{"formula": "alpha-quartz silica", "case": "(N_O–B_Si) defect complex, charge 0, spin 1, about C1 symmetry, nucleus: O with 2 Si at 1.59 to 1.62 Å, 2.73 Å from the atom with the most spin", "xc": "HSE06", "remark": "the ground state is unsure; HSE06, which gave the structure, may spread the hole too far", "¹⁷O isotropic hyperfine coupling constant [MHz]": -0.85, "¹⁷O axial hyperfine parameter b with A∥ = a + 2b [MHz]": -2.43, "eQV_zz/h at the ¹⁷O nucleus [MHz]": -5.40, "EFG asymmetry parameter η": 0.28, "local spin population from Voronoi analysis [electrons]": 0.028, "N_p↑ − N_p↓ in the atom's PAW sphere [electrons]": 0.025}